According to r2SCAN meta-GGA, Ni at an Al site of the [1-10] Σ9 (221) symmetric tilt grain boundary in RuAl with the CsCl structure (solute swapped for an Al atom 1.7 Å from the plane of the boundary, one per 0.80 nm² of boundary area) (remark: not checked against measurements) has a segregation energy from a substitutional site in bulk RuAl (negative if bound) of -0.20 eV.

At the r²SCAN ΔSCF on r²SCAN+rVV10 geometries level, a C atom (in C4F5; bonded to 2 F and C; one of 2 alike) of reacted hexafluorobutadiene (split into C4F5 (on Hf and O) and F (on Hf)) on F-terminated monoclinic HfO2(001) (7.6 bridging F/nm²) (adsorption density 0.95 nm⁻²) (remark: its lab check passed, but had no case like this; one of several forms of this termination; the surface is metastable, as it has a lower form; other products may be lower) shows a core-level C 1s binding energy (from the vacuum level of the adsorbate-free surface, calibrated to one measured line) of 295.18 eV.